Simulation summary

When a regular Si-Si bond with added H near the interface of SiO2 on Si(001) (0.2 Å into the amorphous SiO2 from interface 2) is calculated with DFT-HSE06 (remark: one site in one model; shallow levels aren't counted; the passivant doesn't stay bonded at the defect; the defect moves or rebonds away from this site), the stable defect charge at EF − EV = 0, with EV that of Si is 1 e and the stable defect charge at the n-type limit of the Si gap (EF = E_CBM) is -1 e.